DFT results

RaPbSi2O6 (No. 63) | DFT (r2SCAN) | RMS atomic displacement (Si, a axis, 298 K): 0.082 Å | r.m.s. amplitude of vibration of silicon parallel to the b axis at 298 K: 0.081 Å | 298 K rms displacement ⟨u_c²⟩^(1/2) of silicon atoms: 0.074 Å | RMS atomic displacement (O, a axis, 298 K): 0.121 Å | r.m.s. amplitude of vibration of oxygen parallel to the b axis at 298 K: 0.121 Å | 298 K rms displacement ⟨u_c²⟩^(1/2) of oxygen atoms: 0.119 Å
MnSn(PO4)2 (No. 11) | r2SCAN+U | RMS atomic displacement (Mn, a axis, 298 K): 0.090 Å | r.m.s. amplitude of vibration of manganese parallel to the b axis at 298 K: 0.087 Å | 298 K rms displacement ⟨u_c²⟩^(1/2) of manganese atoms: 0.091 Å | RMS atomic displacement (Sn, a axis, 298 K): 0.074 Å | r.m.s. amplitude of vibration of tin parallel to the b axis at 298 K: 0.067 Å | 298 K rms displacement ⟨u_c²⟩^(1/2) of tin atoms: 0.076 Å
gallium chromium titanium selenide (GaCr3TiSe8) (No. 160) | DFT (r2SCAN) | 298 K rms displacement ⟨u_c²⟩^(1/2) of selenium atoms: 0.088 Å | root-mean-square displacement of selenium perpendicular to the c axis at 298 K: 0.087 Å
FrAuSiS3 (C2/m) | r2SCAN+rVV10 | RMS atomic displacement (Fr, a axis, 298 K): 0.164 Å | r.m.s. amplitude of vibration of francium parallel to the b axis at 298 K: 0.156 Å | 298 K rms displacement ⟨u_c²⟩^(1/2) of francium atoms: 0.204 Å | RMS atomic displacement (Au, a axis, 298 K): 0.154 Å | r.m.s. amplitude of vibration of gold parallel to the b axis at 298 K: 0.159 Å | 298 K rms displacement ⟨u_c²⟩^(1/2) of gold atoms: 0.136 Å